## perovskite-type Mn4C (space group Pm-3m), +3.6% uniaxial strain along [001], other dimensions held
DFT (PBEsol) results
remark: doubtful
magnetic moment: 0.0 μ_B/atom

## MgZrIrCo (space group P4/nmm)
TASK results
magnetic moment: 0.1 μ_B/atom

## Y2CoPt (space group P4/mmm)
rSCAN results
magnetic moment: 0.2 μ_B/atom

## MnFe6 (space group C2/m), +1% uniaxial strain along [010]
r2SCAN meta-GGA results
remark: not the ground state; doubtful: it relaxed to a cell whose proportions differ from the given one's by over 8%
magnetic moment: 2.9 μ_B/atom